LMBJ gives Mg2SnO4 [Pbam] a calculated electronic band gap of 5.09 eV.

PBEsol+D3(BJ) gives Ba2BeN2 [I4/mmm, No. 139] ([100] axis strained by +1.5%, remaining dimensions unchanged) (remark: doubtful) a static k value of 41.4.